First-principles data

## alpha-GaN, Ga-site Nb, charge state +1, 1 unpaired electron
GGA-PBEsol results
remark: from a small supercell, whose images affect the defect strongly
distance from Nb to N (the nearest N): 1.97 Å
distance from Nb to N (the 2nd to 3rd nearest N): 2.00 Å
distance from Nb to N (the 4th nearest N): 2.04 Å